{"compound": "reduced-density amorphous InGaZnO4 (ρ = 4.75 g cm⁻³)", "system": "Ga atom (bonded to 5 O at 1.87 to 2.04 Å), defect-free, quenched sample 1", "method": "HSE06 on r²SCAN geometries", "remark": "such values missed their lab check; a learned potential made the glass", "⁷¹Ga NMR quadrupolar coupling parameter C_Q [MHz]": 6.6}